Calculated properties

| Formula | Symmetry | Case | experiment | Functional | Formation energy [eV per atom] |
|---|---|---|---|---|---|
| NaAlSi5 | Cmc21, no. 36 | - | - | r2SCAN+D3 | 0.00 |
| BaPtF6 | R-3, no. 148 | - | - | r²SCAN | -2.68 |
| Sr4Cr2W2O11 | I4/mmm, no. 139 | - | - | r²SCAN | -2.67 |
| Cs2SiH2Br4 | I4/mmm, no. 139 | - | - | r2SCAN+rVV10 | -1.14 |
| TaVC2 | R-3m, no. 166 | - | - | r2SCAN+rVV10 | -0.61 |
| Fe2TiO4 | C2/c, no. 15 | - | Fe2TiO4 (ulvospinel, Fd-3m): formation enthalpy -1497.4 kJ/mol (298.15 K) | r2SCAN+U | -2.24 |
| SrCaCu | Cmcm | - | - | r²SCAN | -0.06 |
| Ta2VB4C | R-3m, no. 166 | - | - | r²SCAN | -0.72 |
| CsPb2F6 | Fm-3m | - | - | r²SCAN | -2.49 |
| Pr4Mn3GeO12 | P-1, no. 2 | - | - | r2SCAN+U | -2.93 |
| NaScS2 | Fd-3m | - | - | r²SCAN | -2.00 |
| Rb2(OH)Cl | P21/m, no. 11 | - | - | r2SCAN+rVV10 | -1.77 |
| USi | Pnma, no. 62 | non-spin-polarized | USi (orthorhombic, Pnma): formation enthalpy -80.3 kJ/mol | r²SCAN | -0.35 |
| Mo3As2O12 | P31m, no. 157 | - | - | PBE | -1.70 |
| GdUIr4 | F-43m, no. 216 | - | - | r²SCAN | -0.73 |
| Na2MgHg3Tl3 | P63/mcm, no. 193 | - | - | r²SCAN | -0.13 |
| ZnMoN2 | P63mc, no. 186 | - | - | r²SCAN | -0.42 |
| La3HfSb5 | P63/mcm, no. 193 | - | - | r²SCAN | -1.20 |
| AgFe2O4 | P-1 | - | - | r²SCAN | -1.16 |
| KVH3 | Pm-3m, no. 221 | - | - | PBE | -0.04 |
| RbBiF6 | P42/mcm, no. 132 | - | - | PBE0 | -2.27 |
| La2PtGe6 | Amm2, no. 38 | - | - | r²SCAN | -0.61 |
| Mn7MoO12 | R3m, no. 160 | - | - | r²SCAN | -1.91 |
| Sr2HfTiO6 | P21/c | - | - | r²SCAN | -3.54 |